Simulation summary

crystal  space group  case  experimental value  theory  remark  result
ordered Sr0.5Ca0.5F2  P4/mmm  -  -  PBE  -  cell volume per atom 15 Å3/atom
CdS  P-3m1  substitutional zinc impurity at the cadmium site, substitution level 1/18  -  PBE  -  ΔE_sub 0.2 eV
bcc In(001) surface  -  thickness t = 5.7 Å  In (I4/mmm): mean surface energy 0.6 J/m²  PBEsol  doubtful: it includes the strain energy of another functional's geometry  surface energy σ 0.6 J/m²
MgCd  -  (110) film, about 8 Å thick, with Pb for the outermost Cd  -  r2SCAN+D3(BJ)  -  calculated electronic band gap 0.0 eV
Al4N3F3(100) surface  C2  thickness t = 8.1 Å  -  PBEsol  -  surface energy σ 1.8 J/m²
YbBiSb(100) surface  Amm2  thickness t = 11.4 Å  -  r²SCAN  doubtful  density of electronic states g(E) within roughly 0.2 eV on either side of the Fermi level 1.050 states/eV per atom
ordered GaTe0.25Se0.75  P2/m  2D form, layer number N = 1  -  PBEsol+D3(BJ)  doubtful  EA 3.6 eV
Au2CuSn3  P-3m1  substitutional silver impurity at the gold site (next to 2 Cu and 6 Sn), 8.33% Ag-doped  -  optB88-vdW  -  density of electronic states g(E) within roughly 0.4 eV on either side of the Fermi level 0.326 states/eV per atom